Within PBEsol, the (11-20) surface of CdAs2O6 (space group P-31m) (7.3 Å film) is found to have a mean nearest-neighbour distance of 1.837 angstrom, a slab thickness between the outermost nuclei of 6.822 angstrom and a shortest interatomic distance of 1.681 angstrom. Within r2SCAN, the (010) surface of marcasite-type FeP2 (space group Pnnm) (11.3 Å film) (remark: doubtful) is found to have a mean nearest-neighbour distance of 2.201 angstrom, a slab thickness between the outermost nuclei of 10.03 angstrom and a shortest interatomic distance of 2.131 angstrom. Within PBE+D3(BJ), a two-dimensional structure of BiSbSe₂Te (space group No. 160) (3 layers) is found to have a mean nearest-neighbour distance of 2.904 angstrom, a thickness between the outermost atoms of 26.49 angstrom and a mean interlayer distance of 9.635 angstrom. Within r2SCAN, the (100) surface plane of Ga₆P₃Sb₂As (space group No. 5) (6.1 Å film) is found to have a mean nearest-neighbour distance of 2.404 angstrom, a slab thickness between the outermost nuclei of 5.043 angstrom and a shortest interatomic distance of 2.325 angstrom. The (11-20) surface plane of α-GeTe (6.2 Å film) was studied in PBEsol, where its mean nearest-neighbour distance equals 2.672 angstrom, its slab thickness between the outermost nuclei equals 4.038 angstrom and its shortest interatomic distance equals 2.565 angstrom. Within PBE+D3(BJ), a two-dimensional structure of TaAsCl (space group No. 160) (2 layers) is found to have a mean nearest-neighbour distance of 2.588 angstrom, a thickness between the outermost atoms of 10.80 angstrom and a mean interlayer distance of 6.964 angstrom. Within r²SCAN+D3(BJ), a two-dimensional structure of scandium indium selenide (ScInSe₃) (space group No. 156) (1 layer) is found to have a mean nearest-neighbour distance of 2.577 angstrom, a thickness between the outermost atoms of 6.641 angstrom and a cell length a of 3.990 angstrom. Within PBE, the (11-20) surface plane of intermetallic PtAuSn₂ (space group No. 164) (8.6 Å film) is found to have a mean nearest-neighbour distance of 2.729 angstrom, a slab thickness between the outermost nuclei of 6.704 angstrom and a shortest interatomic distance of 2.682 angstrom. A film with its surfaces parallel to the (110) planes of indium arsenide (InAs) (about 9 Å thick, with Sb for the outermost As) was studied in PBEsol, where its mean nearest-neighbour distance equals 2.647 angstrom, its thickness between the outermost atoms equals 7.521 angstrom and its nearest-neighbor distance between a substituted site and the rest of the film equals 2.757 angstrom. The (001) surface of PdSi (space group P213) (9.7 Å film) was studied in PBEsol, where its mean nearest-neighbour distance equals 2.469 angstrom, its slab thickness between the outermost nuclei equals 8.021 angstrom and its shortest interatomic distance equals 2.391 angstrom. The (110) surface plane of molybdenum nickel silicide (MoNiSi) (space group No. 216) (9.9 Å film) was studied in PBE, where its mean nearest-neighbour distance equals 2.377 angstrom, its slab thickness between the outermost nuclei equals 7.971 angstrom and its shortest interatomic distance equals 2.322 angstrom. Within PBE, the (001) surface plane of bcc Fe (18.4 Å film) is found to have a mean nearest-neighbour distance of 2.447 angstrom, a slab thickness between the outermost nuclei of 17.04 angstrom and a shortest interatomic distance of 2.437 angstrom. Within PBEsol, the (110) surface of TaW3 (space group Fm-3m) (4.5 Å film) is found to have a mean nearest-neighbour distance of 2.608 angstrom, a slab thickness between the outermost nuclei of 2.358 angstrom and a shortest interatomic distance of 2.582 angstrom. Within PBE, the (11-20) surface plane of 2H-ScCuO₂ (space group No. 194) (8.1 Å film) is found to have a mean nearest-neighbour distance of 1.897 angstrom, a slab thickness between the outermost nuclei of 6.382 angstrom and a shortest interatomic distance of 1.833 angstrom. The (001) surface plane of cobalt nickel arsenide (CoNiAs₂) (space group No. 58) (9.1 Å film) was studied in PBE, where its mean nearest-neighbour distance equals 2.337 angstrom, its slab thickness between the outermost nuclei equals 7.425 angstrom and its shortest interatomic distance equals 2.246 angstrom. Within PBE, the (100) surface plane of strontium bromide (SrBr₂) (space group No. 62) (11.5 Å film) is found to have a mean nearest-neighbour distance of 3.097 angstrom, a slab thickness between the outermost nuclei of 8.860 angstrom and a shortest interatomic distance of 3.042 angstrom.